Simulation summary

r²SCAN gives tetragonal AlAu6Pd (I4/mmm, #139) a single-crystal elastic constant C33 of 175.0 GPa, a single-crystal elastic constant C44 of 34.02 GPa, an isotropic Poisson ratio (VRH) of 0.410, an aggregate compressional wave velocity VP of 3.460 km/s, a polycrystalline shear wave velocity of 1.353 km/s and a Debye temperature (elastic) of 178.5 K.